compound, symmetry, system, method, remark, maximum zone-center phonon frequency (no LO-TO splitting) [1/cm]
monoclinic InTe4Ti2, P2/m, -, MACE-MPA-0 (machine-learned potential), without LO-TO splitting, 249
monoclinic As4AuFe, P2/m, -, SevenNet-l3i5 (machine-learned potential), doubtful: it relaxed to a cell whose proportions differ from the given one's by over 8%; without LO-TO splitting, 323
cubic Au5La, F-43m, -, vdW-DF-C09, without LO-TO splitting, 253
C5FeS5, C2/c, at 2 GPa, rVV10, without LO-TO splitting, 1376